{"formula": "orthorhombic ordered SnS0.75Se0.25", "sg": "Cmmm, No. 65", "case": "under biaxial strain of +1.5% in the (001) plane", "xc": "PBEsol", "first-shell S bond distance (max.) [Å]": 2.941, "out-of-plane strain normal to (001) [%]": -1.136}